{"compound": "NH₃F₈", "space_group": "R3m", "method": "optB86b-vdW", "formation energy per atom [eV atom⁻¹]": -1.0}
{"compound": "SnAuSb₇", "space_group": "P3m1", "method": "DFT-r2SCAN", "cell volume per atom [Å^3/atom]": 29}
{"compound": "Ir₃LaCaLi", "space_group": "R3m", "method": "linear response in PBEsol", "electron-phonon interaction constant λ": 0.75}
{"compound": "chalcopyrite CuBSe₂", "method": "r2SCAN+rVV10", "density [g cm⁻³]": 5.77, "ΔE vs. competing phases [meV per atom]": 33, "E_coh [eV atom⁻¹]": 4.15}
{"compound": "Mn₂ScB₄", "space_group": "Immm", "method": "DFT-r2SCAN", "formation energy per atom [eV atom⁻¹]": -0.6}
{"compound": "Na₃AsS₄", "space_group": "I4̄3m", "method": "DD-RSH-CAM with spin-orbit coupling", "calculated band gap [eV]": 3.7}
{"compound": "Al₂Mg₂Sr", "space_group": "I4/mmm", "method": "DFT-r2SCAN", "r2SCAN resistivity of a square wire of width 8 nm at 300 K [μΩ-cm]": 25.7}
{"compound": "RhFe₂Ge", "space_group": "F4̄3m", "method": "DFT-r2SCAN", "r.m.s. velocity on the Fermi surface [10⁵ m/s]": 4.86, "majority-minus-minority spin difference in the squared Drude plasma frequency Δ(ω_p²) [eV²]": 23.0}